amorphous ternary oxide containing indium and zinc in a mole ratio of 1 to 5, Zn atom (with a share of the trapped electrons; neighbours O at 2.00, 2.03 and 2.06 Å; nearest metal Zn at 2.53 Å; 1.88 Å from the defect) at an O vacancy holding one H (charge -1; as H on metal; the missing O was bonded to 4 Zn; nearest metals Zn at 1.7 Å, Zn at 1.8 Å, Zn at 1.9 Å, Zn at 2.1 Å and Zn at 3.2 Å) by DFT (r2SCAN) (remark: not checked against measurements; a learned potential made the glass; it may ionize in a larger cell; metals trap two of the electrons, and in HSE06 such forms are almost never as stable as charge +1; without the cell's charged background, about 0.2 eV higher per unit of positive charge; with the core hole its sign may differ) => ΔEB(Zn 1s, initial state) with respect to the pristine-film Zn average 0.65 eV, initial-state Zn 1s core-level binding energy shift relative to the same atom in the defect-free structure 0.39 eV